Formula & Space group & Theory & Bulk modulus [GPa] \\
\hline
In1 Ni6 Te2 & I$\bar{4}$m2 & r2SCAN meta-GGA & 121 \\